First-principles data

When the reaction ZrCl* + 3 F* → Zr vacancy + ZrF3Cl(g) at a top Zr atom (originally bonded to 6 F) on β-ZrF4(100) (1.54 nm² cell) is calculated with ωB97M-V//r2SCAN+rVV10 (remark: not checked against measurements), the etch product desorption energy is 3.43 eV.

We ran transition-state theory on optB88-vdW//r2SCAN+rVV10 on the reaction O-H* + Hf(NEtMe)4 → O-Hf(NEtMe)3* + HNEtMe (Hf(NEtMe)4 = tetrakis(ethylmethylamido)hafnium) at a full inhibitor layer of trimethoxy(propyl)silane (bound by Si(nPr)(OMe)3 + H* → SiC5H13O2* + CH4O; 2.8 per nm²), less one molecule per cell, on amorphous SiO2 with 4.1 OH per 100 Å² of surface (1.45 nm² slab cell, gas phase at 10 Pa) (remark: not checked against measurements; from a constrained structure, not a true saddle; one patch of a glass that a learned potential made; the slab has a lower form; with estimated vibrations) and found that its lg(k_rev/s⁻¹), T = 250 °C is 7.0 and its log10 of the reaction probability per impingement at T = 250 °C is -0.1.

We ran r2SCAN+rVV10 on an unsupported 8-cation-layer (101) slab cleaved from ferroelectric o-ZrO2 (Pca21) (polar direction c, O → 2 F exchanges at a density of 1 per 37 Å² per surface, face signs follow the as-cut polarization) (remark: not checked against measurements; the film left that phase as it relaxed, and what it became depends on the search) and found that its mean cation Bader charge QB in cation layer 7 from the positively polarised surface is 2.68 e and its mean cation Bader charge QB in cation layer 8 from the positively polarised surface is 2.68 e.

We ran HSE06 on a phosphorus–carbon defect pair (P_Si–C_i) in 4H-silicon carbide (4H polytype, charge 0, spin 1/2, on the hexagonal site of Si, about Cs symmetry, nucleus: C with 1 C at 1.40 Å and 3 Si at 1.83 to 1.88 Å, 1.4 Å from the atom with the most spin) and found that its ¹³C Fermi contact term a is -4.73 MHz, its dipolar part of the ¹³C hyperfine interaction, (A∥ − A_iso)/2 is 12.2 MHz, its local spin population from Voronoi analysis is 0.122 electrons, its l = 0 projected spin population in the atom's PAW sphere is 0.001 electrons and its l = 1 component of the spin population in the atom's PAW sphere is 0.055 electrons.

We ran r2SCAN on an O atom (bonded to 2 In and 1 Ga; 3.17 Å from the defect) at an O vacancy holding one H (charge -1; as H on metal; the missing O was bonded to 2 In and 1 Ga; nearest metals In at 1.8 Å, Ga at 2.1 Å, In at 2.4 Å, In at 3.5 Å and Ga at 3.5 Å) in amorphous InGaZnO4 (cooled at 270 K/ps) (remark: not checked against measurements; a learned potential made the glass; it may ionize in a larger cell; metals trap two of the electrons, and in HSE06 such forms are almost never as stable as charge +1; without the cell's charged background, about 0.2 eV higher per unit of positive charge; with the core hole its sign may differ) and found that its O 1s binding energy shift in the initial-state approximation, relative to the O mean in the pristine film is -0.02 eV and its defect-induced initial-state shift in the O 1s binding energy of the same atom is 0.05 eV.

We ran transition-state theory on HSE06-D3(BJ)//r2SCAN+rVV10 with a ωB97M-V cluster correction on the reaction Si-H* + AlCl3 → Si-AlCl2* + HCl (ligand exchange on a hydrogen-ended surface) on Si(111), with one H on each top Si atom (1.15 nm² cell) (remark: not checked against measurements) and found that its log10 of the rate constant (s⁻¹) for reaction from the adsorbed state at 300 °C is -2.5 and its log10 of the rate constant (s⁻¹) for reaction from the adsorbed state at 400 °C is -0.2.

We ran detailed balance with unit sticking on RPBE//rev-vdW-DF2 on CH2CCH2 adsorbed on Pt(111) (remark: the same calculation in rev-vdW-DF2 missed its lab check on binding energies) and found that its log10(k_des/s⁻¹) at 200 °C is 5.0, its log10(k_des/s⁻¹) at 300 °C is 7.2 and its log10(k_des/s⁻¹) at 400 °C is 8.8.

We ran RPBE//rev-vdW-DF2 on the reaction CH3OH* → CH3O* + H* on Mo(110) precovered with 7.1 F per nm² (1.12 nm² cell) (remark: not checked against measurements) and found that its surface reaction energy ΔE, each adsorbate in its own cell is -0.89 eV.

When a substitutional silver impurity at the cadmium site (Ag_Cd) in zinc-blende cadmium sulfide (F-43m) (under the most favourable growth conditions for the dopant, Δμ_Ag = -0.17 eV and Δμ_Cd = -1.58 eV relative to the elemental phases) is calculated with r2SCAN with HSE06 band edges + a polaron self-interaction correction (remark: not checked against measurements), the E_form at the VBM (q = 0) is 0.88 eV.

We ran PBEsol on r2SCAN+rVV10 geometries on an unsupported 8-cation-layer (011) slab cleaved from ferroelectric o-HfO2 (Pca21) (polar axis along c, 3 H2O adsorbed on each surface and 1 H⁺ transferred from the positive to the negative surface per 37 Å² cell) (remark: not checked against measurements) and found that its E_surf (mean of both faces, relative to the crystal and free H2O at 0 K) is -0.2 J/m², its relative energy ΔE taking the bulk m-phase (P21/c) and isolated H2O at 0 K as zero is -11.4 meV per cation and its parent-crystal ΔE vs. bulk monoclinic (P21/c) is 60.0 meV per cation.

When the reaction Si-C + H2O → Si-OH + H-C of one molecule with one Si-C bond in amorphous SiOC (9 at.% C, no H, modeled as Si42C10O64) (at one 1.98 Å bond picked for a low product, with the attacked Si bonded to 3 O and 1 C, and the leaving C to 4 Si at angles of 108°, 108° and 120° to the bond) is calculated with PBE0-D3(BJ) on r2SCAN+rVV10 geometries (remark: not checked against measurements; the glass is a bond-switching model; other bonds change too), the encounter complex energy relative to the infinitely separated molecule and glass is -0.70 eV.

We ran ωB97X-D3(BJ) on the gas-phase reaction MoOF4 + SiH3OH → MoO(OSiH3)F3 + HF (second reactant: a molecular model of a lone silanol, in its smallest model; surface modeled: silica) and found that its Mo-O distance (new bond, first product) is 1.83 Å, its Mayer bond order of the new Mo-O bond in the first product is 0.97, its first product's Hirshfeld charge on molybdenum is 1.10 e, its new H–F bond length in the second product is 0.93 Å and its Mayer bond order (MBO) of the newly formed H–F bond in the second product is 0.97.